Computed values

Within r²SCAN, cubic zirconium nitride (ZrN) (space group Fm-3m) (compressive loading in the [110] direction, uniaxial stress state) is found to have a true compressive stress (at 0.8% compressive strain) of 2.88 GPa, a true compressive stress (at 2% compressive strain) of 7.37 GPa, a true compressive stress (at 4% compressive strain) of 15.5 GPa, a true compressive stress (at 6% compressive strain) of 24.9 GPa, a true compressive stress (at 8% compressive strain) of 35.2 GPa and a true compressive stress (at 10% compressive strain) of 45.9 GPa.
A Ga atom (neighbours O at 1.85, 1.86, 1.87 and 2.06 Å; H at 1.89 Å; nearest metal Ga at 2.81 Å; 1.45 Å from the defect) at an O vacancy holding one H (charge 0; as H on metal; the missing O was bonded to 1 In and 3 Ga; nearest metals Ga at 1.4 Å, Ga at 2.2 Å, In at 2.3 Å, Ga at 2.7 Å and Ga at 3.3 Å) in a-In-Ga-O (cation ratio In:Ga = 1:2) was studied in HSE06 on r2SCAN geometries (remark: a learned potential made the glass; it may ionize in a larger cell; this form is never the stable one in HSE06), where its net s spin on the atom (in its PAW sphere) equals 0.012 electrons, its net p spin on the atom (in its PAW sphere) equals 0.017 electrons and its net d spin on the atom (in its PAW sphere) equals 0.012 electrons.
Within r2SCAN molecular dynamics, the recoil ejection of O from the surface of bare wurtzite ZnO(10-10) (kick along the outward normal to the O atom, which has 4 O-Zn bonds to the surface and lies 0.99 Å below the highest atom, 1.34 nm² cell at 0 K) (remark: not checked against measurements) is found to have an outward kinetic energy left to the O once it has escaped (estimated after a recoil of 8.016 eV) of 0.19 eV and an outward kinetic energy left to the O once it has escaped (estimated after a recoil of 9.945 eV) of 2.44 eV.
Within harmonic transition-state theory on rev-vdW-DF2, the dissociation of adsorbed CH3CH(CH3)OH into adsorbed CH3CH(CH2)OH and H on the Rh(111) surface precovered with 1.9 MeCp ligands per nm² (surface cell area 1.57 nm²) (remark: this method missed its lab check on clean surfaces' barriers; any barrier to entering the layer is left out; may be too fast, as any rise to the separated fragments isn't counted) is found to have a log10 of the reaction probability per collision from the gas (300 °C, if the layer doesn't block it) of -3.5.
The reaction Ga(CH3)3(g) + H* → Ga(CH3)2* + CH4(g) (exchange with a surface group; the two bonds swap partners) at a surface Ge atom next to Si on Si(001)-(2×1):H (2.36 nm² supercell) was studied in r2SCAN+rVV10, where its zero-point correction to the activation barrier (from the adsorbed state) equals -0.01 eV, its zero-point correction to the transition-state energy (relative to the separated reactants) equals 0.02 eV, its zero-point correction to the adsorption energy before reaction equals 0.02 eV and its zero-point correction to the reaction energy (from the separated reactants to the separated products) equals 0.08 eV.
A Ta interstitial in hexagonal gallium nitride (M_tot = 0 μ_B at q = +3, M_tot = 1 μ_B at q = +2) was studied in HSE06 (remark: the same atoms are lower as another defect), where its mass-weighted displacement ΔQ between the charge states (+3/+2) equals 4.15 amu^½ Å and its largest displacement of an atom between the charge states (+3/+2) equals 0.28 Å.
Within HSE06, a N atom occupying a Se lattice site in 2H-tungsten diselenide (M_tot = 1 μ_B at q = 0, M_tot = 0 μ_B at q = -1) (remark: from an extrapolated curve; such barriers missed their lab check, and real ones can be far lower) is found to have a classical capture barrier from the configuration-coordinate curves (hole capture at charge -1) of 1.18 eV.
Within ωB97M-V/SMD//B3LYP-D4, the aqueous cleavage of the Si-N bond of Si(OH)3-NH2 (a cluster model of silicon nitride) by F⁻ (6 further explicit waters, etchant at 1 mol/L, associative path) (remark: this method missed its lab check; ωB97M-V's Si-N barriers are far below those from measured etch rates) is found to have a Gibbs energy barrier at 25 °C (largest rise from the reactants or any minimum reached first) of 37.0 kJ/mol, a log10 of the Eyring rate per bond in s⁻¹ (25 °C, 1 mol/L of etchant) of 6.3 and a log10 of the second-order Eyring rate constant per bond in L mol⁻¹ s⁻¹ (25 °C, dilute limit) of 6.3.
Within r2SCAN+rVV10//rev-vdW-DF2, the reaction cyclo[C(CH3)(SiI3)CHCHCHCH]* → (MeCp)* + SiI3* on Sc/Si-terminated ScSi(010) (axes c < a < b) (remark: the same calculation in rev-vdW-DF2 missed its lab check; it probably has a faster way to split; only an estimate, as no saddle converged; a reactant or product has no intact minimum) is found to have an energy of the transition state relative to the gas-phase reactant of -1.73 eV.
Within r2SCAN + transition-state theory, H at an interstitial site in amorphous In-Ga-Zn oxide (In:Ga:Zn = 1:2:1 at. ratio) (number of atoms: 171, sample index: 1) (remark: a learned potential made the glass; not checked against measurements) is found to have a ratio of the proton's diffusivity to the deuteron's (at 200 °C) of 1.8, a ratio of the proton's diffusivity to the deuteron's (at 300 °C) of 1.7 and a ratio of the proton's diffusivity to the deuteron's (at 400 °C) of 1.6.
the gas-phase abstraction Si(CH3)3(N(CH3)2) + O → Si(CH3)3(N(CH2)(CH3)) + OH was studied in ωB97X-D3(BJ), where its O-H distance (new bond in the second product) equals 0.98 Å, its O-H Mayer bond order (new bond in the second product) equals 0.99 and its Hirshfeld charge on the O in the second product equals -0.17 e.
the gas-phase ligand exchange Ir(Me-amd)(CO)2 + Zn(C2H5)2 → Ir(C2H5)(CO)2 + Zn(Me-amd)(C2H5) (Me-amd: N,N'-dimethylacetamidinate) was studied in ωB97M-V//ωB97X-D3(BJ) (remark: not checked against measurements), where its reaction enthalpy at 298 K equals 50.8 kJ/mol, its Gibbs energy of reaction at 100 °C and 1 bar equals 52.8 kJ/mol, its Gibbs energy of reaction at 200 °C and 1 bar equals 52.6 kJ/mol, its Gibbs energy of reaction at 300 °C and 1 bar equals 52.2 kJ/mol and its Gibbs energy of reaction at 400 °C and 1 bar equals 51.6 kJ/mol.
Within ωB97M-V/SMD//B3LYP-D4, H3PO4-assisted hydrolysis of the Si-O bond of Si(CH2SiH3)(OH)2-OSiH3 in water (cluster model of a low-k film or silane monolayer) (associative pathway, 3 additional explicit waters, etchant concentration 1 mol/L) (remark: this method missed its lab check) is found to have a Gibbs energy barrier at 25 °C (largest rise from the reactants or any minimum reached first) of 95.1 kJ/mol, a log10 of the Eyring rate per bond in s⁻¹ (25 °C, 1 mol/L of etchant) of -3.9 and a log10 of the second-order Eyring rate constant per bond in L mol⁻¹ s⁻¹ (25 °C, dilute limit) of -3.9.
Mn on Bi's site in rhombohedral Bi2Te3 (space group R-3m) (with the pure elements as reservoirs) was studied in rev-vdW-DF2 with HSE06 band edges (remark: not checked against measurements), where its formation energy with Fermi level in mid gap equals 0.57 eV and its most stable charge with Fermi level in mid gap equals -1 e.
An O atom (bonded to 4 In at 2.14 to 2.32 Å) in amorphous In2O3 (defect-free, quenched sample 7) was studied in HSE06 on r2SCAN geometries (remark: such values missed their lab check; a learned potential made the glass), where its quadrupole coupling C_Q of ¹⁷O equals 2.44 MHz.
Within r2SCAN+rVV10, one H2O molecule in ZrSiO4 in non-crystalline form (at one cell's bottleneck, in a ring of 2 Zr, 4 Si and 6 O atoms, centred 2.05 Å from the nearest atom of the undisturbed glass, closest contact H to O 1.90 Å) (remark: not checked against measurements; a learned potential made the glass; bonds of the glass change; for the intact gas, which may also react with the glass; one of the path's saddles is unconfirmed, so the barrier may be too low; a lower path may be missing) is found to have a barrier to permeation (highest point of the easiest path through the glass, relative to the free gas) of 0.29 eV, a barrier to diffusion (highest point of the easiest path through the glass, relative to the lowest site) of 1.44 eV and a zero-point correction to the barrier to permeation of 0.12 eV.
Within r2SCAN+rVV10 with HSE06 band edges, a Li atom occupying an As lattice site in alpha-arsenic telluride (space group C2/m) (at the 4i position with 3 Te nearest neighbours at 2.67 Å on average) (remark: a further charge may be stable; this method missed its lab check) is found to have a highest stable charge of 0.00 e and a lowest stable charge of -2 e.
Within r2SCAN+rVV10, polar orthorhombic (Pca21) HfO2 with Si on 3.12% of the cation sites and Ti on 3.12% of the cation sites (stress-free, one quasi-random Hf30SiTiO64 cell, uniform polarization reversal with the polar and spacer layers swapping roles) is found to have a volume per cation site (at the transition state) of 34.63 Å³ and a calculated band gap (at the transition state) of 3.77 eV.
The reaction Ge-O + HBr → Ge-Br + H-O of one molecule with one Ge-O bond in GeO2 in non-crystalline form (for one representative 1.76 Å Ge–O bond, attacked Ge coordinated by 4 O, leaving O by 2 Ge, Ge–O–Ge angle 116°) was studied in r2SCAN+rVV10 (remark: a learned potential made the glass; the highest of 2 saddles; rough, as the saddle's unstable mode wasn't resolved; the attacked bond doesn't fully break), where its zero-point correction to the transition-state energy (relative to the free gas and the empty glass) equals 0.13 eV.
Within r²SCAN, an In atom (bonded to 6 O at 2.07 to 2.34 Å) in In-Ga-Zn oxide (amorphous, 2:1:3 metal atomic ratio) (quenched, defect-free, sample ID 7) (remark: such values missed their lab check, which had only other elements; a learned potential made the glass; the sign means little, as η is near 1) is found to have a quadrupole coupling C_Q of ¹¹⁵In of 208 MHz and a field-gradient asymmetry η of 0.97.
the aqueous cleavage of the In-P bond of In(OH)2(H2O)-PH2 (a cluster model of InP) by water (2 further explicit waters, in pure water, hydrolysis) was studied in LC-ωPBE-D3(BJ)/SMD//B3LYP-D4 (remark: this method missed its lab check; includes the metal's uptake of water; the metal may hold too few waters), where its Gibbs energy of the second transition state relative to the separated reactants (In-P breaks, 25 °C) equals 36.2 kJ/mol and its Gibbs energy of the product complex relative to the separated reactants (25 °C) equals 26.9 kJ/mol.
Zr adatom on free-standing O-doped 1H-MoTe2 monolayer (one upper-face Te replaced by O) was studied in HSE06+rVV10 on r2SCAN+rVV10 geometries (remark: the same calculation in r2SCAN+rVV10 missed its lab check), where its energy relative to the free atom (at the transition state for passing through) equals -2.46 eV and its energy relative to an adatom on the pristine sheet (at the transition state for passing through) equals 0.12 eV.
Within HSE06 on r2SCAN geometries, a Zn atom (bonded to 5 O and 1 H; to 4 O without the defect; 1.80 Å from the defect) at interstitial H (charge -1; as H on metal; nearest metals Zn at 1.6 Å, Zn at 1.8 Å, Ga at 3.1 Å, Ga at 3.2 Å and Zn at 3.3 Å) in a-Ga-Zn-O (cation ratio Ga:Zn = 1:1) (remark: such values missed their lab check; a learned potential made the glass; usually not the lowest form at this charge) is found to have a quadrupole coupling C_Q of ⁶⁷Zn of -19.0 MHz.
Sb on Al's site in rhombohedral LaAlO3 (space group R-3c) (net spin 1 μB at charge +1 and 0 μB at charge 0) was studied in HISS (remark: one charge is never the lowest (negative U)), where its mass-weighted displacement ΔQ between the charge states (+1/0) equals 4.78 amu^½ Å and its largest displacement of an atom between the charge states (+1/0) equals 0.48 Å.